Calculated properties

A Zn atom (bonded to 4 O; 3.82 Å from the defect) at an O vacancy (charge +2; the missing O was bonded to 3 In and 1 Zn; nearest metals In at 2.2 Å, Zn at 2.3 Å, In at 2.4 Å, In at 2.6 Å and Ga at 3.1 Å) in glassy InGaZnO4 was studied in HSE06 on r²SCAN geometries (remark: such values missed their lab check; a learned potential made the glass), where its electric quadrupole interaction constant C_Q(⁶⁷Zn) equals -20.6 MHz.